First-principles data

Crystal	Symmetry	Case	Functional	Remark	Result
tetragonal B2GeIr5Mg2	P4/mbm	P_{B}, 1-in-8 replacement	r²SCAN	-	near-Fermi-level density of states (DOS, window half-width ≈ 0.4 eV) 0.202 states/eV per atom
hexagonal AlBNi3Y	P6/mmm	C_{i}^×, supercell size: 36 atoms	HSE	-	near-Fermi-level density of states (DOS, window half-width ≈ 0.4 eV) 0.412 states/eV per atom
tetragonal AlPd2Y2	P4/mbm	H_{i}^×, supercell size: 30 atoms	TASK	-	near-Fermi-level density of states (DOS, window half-width ≈ 0.4 eV) 0.506 states/eV per atom
monoclinic O6RuSr2Zn	C2/m	Na_{Sr}, 1-in-8 replacement	r²SCAN	doubtful: two programs disagree under PBEsol	near-Fermi-level density of states (DOS, window half-width ≈ 0.4 eV) 0.332 states/eV per atom; electron spin polarization in an energy window around E_F 95.50 %; net μ_spin per cell 7 μ_B
orthorhombic CoCuIn	Cmcm	Sn_{In}, 1-in-8 replacement	DFT-LDA	-	near-Fermi-level density of states (DOS, window half-width ≈ 0.4 eV) 0.807 states/eV per atom; net μ_spin per cell 0.068 μ_B; highest spin moment of any atom 1.097 μ_B
Sn4SbAs2	I-42m	In substituting for Sb, 1 in 5	GGA-PBEsol	-	near-Fermi-level density of states (DOS, window half-width ≈ 0.4 eV) 0.338 states/eV per atom
Ir3PtCu4	C2/m	-	GGA-PBEsol	-	near-Fermi-level density of states (DOS, window half-width ≈ 0.4 eV) 1.108 states/eV per atom
rhombohedral In3Te4	R-3m	Pb_{In} (site 1 of 2), 1-in-12 replacement	DFT-LDA	-	near-Fermi-level density of states (DOS, window half-width ≈ 0.4 eV) 0.254 states/eV per atom
hexagonal Co3RuTa2	P63/mmc	-	GGA-PBEsol	-	near-Fermi-level density of states (DOS, window half-width ≈ 0.4 eV) 1.195 states/eV per atom; electron spin polarization in an energy window around E_F -5.27 %; highest spin moment of any atom 0.301 μ_B
orthorhombic Ir2RhW	Amm2	V_{W}^× (site 2 of 2), supercell size: 32 atoms	GGA-PBEsol	-	near-Fermi-level density of states (DOS, window half-width ≈ 0.4 eV) 0.598 states/eV per atom
V6Cr5Al	Immm	-	AM05	-	near-Fermi-level density of states (DOS, window half-width ≈ 0.4 eV) 0.939 states/eV per atom
tetragonal InO4W	I41/a	-	EV93	-	near-Fermi-level density of states (DOS, window half-width ≈ 0.4 eV) 0.401 states/eV per atom
hexagonal Au6CaZn6	P6/mmm	Zn_{Au}^× (15-fold site), supercell size: 39 atoms	GGA-PBEsol	-	near-Fermi-level density of states (DOS, window half-width ≈ 0.4 eV) 0.316 states/eV per atom
L12 FePd3	-	Al_{Fe}, x_Al = 25%	GGA-PBEsol	-	near-Fermi-level density of states (DOS, window half-width ≈ 0.4 eV) 0.890 states/eV per atom; electron spin polarization in an energy window around E_F -32.39 %; net μ_spin per cell 12.69 μ_B; highest spin moment of any atom 3.292 μ_B
hexagonal AlAu	P-6m2	-	rev-vdW-DF2	-	near-Fermi-level density of states (DOS, window half-width ≈ 0.4 eV) 0.296 states/eV per atom
Fe2CoGe	F-43m	Be substituting for Co, 1 in 8	r2SCAN+rVV10	-	near-Fermi-level density of states (DOS, window half-width ≈ 0.4 eV) 0.537 states/eV per atom; electron spin polarization in an energy window around E_F -24.22 %; highest spin moment of any atom 2.877 μ_B
HfNi2Si2	I4/mmm	Mo substituting for Ni, 1 in 10	r²SCAN	-	near-Fermi-level density of states (DOS, window half-width ≈ 0.4 eV) 0.521 states/eV per atom
Y2Rh2Zn	Immm	Al substituting for Zn, 25% Al	TASK	-	near-Fermi-level density of states (DOS, window half-width ≈ 0.4 eV) 0.433 states/eV per atom
tetragonal CuGa6Sr	P4/mmm	V_{Ga}^× (next to 2 Cu and 3 Ga), supercell size: 32 atoms	r²SCAN	-	near-Fermi-level density of states (DOS, window half-width ≈ 0.4 eV) 0.268 states/eV per atom
hexagonal AlHf3N2	P63/mmc	-	r2SCAN+SOC	-	near-Fermi-level density of states (DOS, window half-width ≈ 0.4 eV) 0.339 states/eV per atom
tetragonal Al3NiPtRh	I4/mmm	-	optB88-vdW	-	near-Fermi-level density of states (DOS, window half-width ≈ 0.4 eV) 0.391 states/eV per atom
orthorhombic FeSn2 (iron distannide)	Fmmm	Cd_{Sn} (site 2 of 2), 1-in-24 replacement	AM05	-	near-Fermi-level density of states (DOS, window half-width ≈ 0.4 eV) 0.584 states/eV per atom; net μ_spin per cell 0.000 μ_B; highest spin moment of any atom 1.687 μ_B
C15 Co2Nb	Fd-3m	La_{Nb}, 1-in-8 replacement	r²SCAN	-	near-Fermi-level density of states (DOS, window half-width ≈ 0.4 eV) 1.310 states/eV per atom
post-perovskite calcium iridate	-	S_{O} (4-fold site), 1-in-18 replacement	GGA-PBEsol	-	near-Fermi-level density of states (DOS, window half-width ≈ 0.4 eV) 0.525 states/eV per atom